| crystal | symmetry | system | theory | remark | result |
|---|---|---|---|---|---|
| BaLa5S8 | I-4 | - | HISS | - | electronic DOS in a window of about ±0.4 eV centered on the Fermi energy 0.487 states/eV per atom |
| rhombohedral Ca2PtAl3 | R-3m | Ca_Al[0], 24-atom supercell | MS-B86bl | - | electronic DOS in a window of about ±0.4 eV centered on the Fermi energy 0.455 states/eV per atom |
| tetragonal Fe2Pt3Ni3 | I4_122 | V_Fe[0], 32-atom supercell | GGA-PBEsol | - | electronic DOS in a window of about ±0.4 eV centered on the Fermi energy 0.894 states/eV per atom; near-E_F spin polarization -41.38 %; total magnetic moment per cell 34.31 μB; maximum atom-resolved spin moment 3.103 μB |
| B2 NiAl | Pm-3m | Sn substituting for Ni, 1 in 16 | HSE03 | - | electronic DOS in a window of about ±0.4 eV centered on the Fermi energy 0.277 states/eV per atom |
| tetragonal YPd2Zn4 | P4_2/mnm | - | GGA-PBEsol | - | electronic DOS in a window of about ±0.4 eV centered on the Fermi energy 0.366 states/eV per atom; Hill shear modulus 30.03 GPa; Hill Young's modulus E_H 82.82 GPa; C11 140.2 GPa; C12 100.4 GPa; C13 92.26 GPa |
| rhombohedral LaBiRu2O6 | R3 | V_Ru[0] (site 2 of 2), 30-atom supercell | r²SCAN | doubtful: the average over energy may be far from the value at the Fermi level itself, and can even change the other way | electronic DOS in a window of about ±0.4 eV centered on the Fermi energy 0.697 states/eV per atom |
| tetragonal Y5NiTe4 | I4/m | - | r²SCAN | - | electronic DOS in a window of about ±0.4 eV centered on the Fermi energy 0.637 states/eV per atom |
| YRuPO | P4/nmm | neutral Ru-on-Y antisite, 32-atom cell | GGA-PBEsol | doubtful: the average over energy may be far from the value at the Fermi level itself, and can even change the other way | electronic DOS in a window of about ±0.4 eV centered on the Fermi energy 0.353 states/eV per atom |
| orthorhombic Ca10PbSb5 | Amm2 | pair in the far arrangement | GGA-PBEsol | - | electronic DOS in a window of about ±0.4 eV centered on the Fermi energy 0.312 states/eV per atom; pair interaction energy (negative = attractive) -0.029 eV |
| tetragonal La2YSb2 | P4/mbm | V_La[0], 30-atom supercell | HSE | - | electronic DOS in a window of about ±0.4 eV centered on the Fermi energy 0.587 states/eV per atom |
| orthorhombic BaCa2Au2 | Cmc2_1 | V_Ca[0] (4-fold site), 30-atom supercell | GGA-PBEsol | - | electronic DOS in a window of about ±0.4 eV centered on the Fermi energy 0.733 states/eV per atom |
| BaOsRhP2 | I-4m2 | - | HSE | - | electronic DOS in a window of about ±0.4 eV centered on the Fermi energy 0.291 states/eV per atom |